With HSE06 ΔSCF on r2SCAN geometries, we obtain for a Zn atom (with a share of the trapped electrons; neighbours O at 1.89 and 1.94 Å; nearest metal Ga at 2.54 Å; 1.62 Å from the defect) at an O vacancy (charge 0; the missing O was bonded to 2 Ga and 1 Zn; nearest metals Zn at 1.6 Å, Ga at 1.8 Å, Ga at 1.8 Å, Zn at 3.2 Å and In at 3.4 Å) in amorphous InGaZnO4 (cooled at 270 K/ps) (remark: not checked against measurements; a learned potential made the glass) a Zn 2p core-level shift (CLS) from the mean Zn binding energy in the pristine film of 0.94 eV.